Calculated properties

Formula, Symmetry, Case, Functional, Remark, Result
WV4Hf, F-43m, on the lattice of TiV4W, HSE, -, density of states N(E) averaged over approximately EF ± 0.2 eV 1.135 states/eV per atom
Al3CuLu2, P3m1, -, SG4, -, density of states N(E) averaged over approximately EF ± 0.2 eV 0.516 states/eV per atom
SnSeTe, P-3m1, -, LDA, doubtful, density of states N(E) averaged over approximately EF ± 0.2 eV 0.601 states/eV per atom
ordered PdIn0.5Ga0.5, P4/mmm, -, WC, doubtful, density of states N(E) averaged over approximately EF ± 0.2 eV 0.420 states/eV per atom; average band velocity magnitude at EF 6.651 10⁵ m/s
HfNb2, Cmmm, -, HSE, -, density of states N(E) averaged over approximately EF ± 0.2 eV 0.895 states/eV per atom
AlZr2Sc, P4/mmm, -, vdW-DF-cx, -, density of states N(E) averaged over approximately EF ± 0.2 eV 0.989 states/eV per atom
β-MnNi, -, -, LDA, -, density of states N(E) averaged over approximately EF ± 0.2 eV 0.794 states/eV per atom; average band velocity magnitude at EF 3.279 10⁵ m/s; degree of spin polarisation around EF -64.99 %; largest local magnetic moment (spin contribution) 3.350 μ_B
CaCdTe2, P4/mmm, -, HISS, -, density of states N(E) averaged over approximately EF ± 0.2 eV 0.163 states/eV per atom; average band velocity magnitude at EF 3.493 10⁵ m/s; shear modulus (VRH average) 24.88 GPa; VRH-averaged elastic modulus E 63.30 GPa; elastic stiffness c11 79.29 GPa; elastic stiffness c12 33.74 GPa
Nb2HfSe6, P-31m, -, SCAN+rVV10, -, density of states N(E) averaged over approximately EF ± 0.2 eV 0.503 states/eV per atom
PdMoTi2, Fm-3m, -, r²SCAN, -, density of states N(E) averaged over approximately EF ± 0.2 eV 0.408 states/eV per atom; average band velocity magnitude at EF 3.821 10⁵ m/s; shear modulus (VRH average) 79.58 GPa; VRH-averaged elastic modulus E 208.7 GPa; elastic stiffness c11 323.0 GPa; elastic stiffness c12 115.3 GPa
SnHgCu2STe3, Cm, at 3 GPa, optB88-vdW, -, density of states N(E) averaged over approximately EF ± 0.2 eV 0.071 states/eV per atom
Ti3Rh2Pd, P4/mmm, -, vdW-DF-cx, -, density of states N(E) averaged over approximately EF ± 0.2 eV 1.248 states/eV per atom; degree of spin polarisation around EF 4.21 %; largest local magnetic moment (spin contribution) 0.283 μ_B